Simulation summary

HISS gives normal O site near the interface of an amorphous HfO2 film on amorphous InGaZnO4 (5.6 Å into the amorphous HfO2 from interface 2, total charge +1, reaction: among the atoms of O-H, a step that breaks O-H and forms Zn-O, Hf-O, Hf-H and O-H) (remark: one path at one site in one model; a more direct path may be much lower; not checked against measurements) a ΔE‡ (forward) of 1.27 eV and a reverse reaction barrier of 1.68 eV.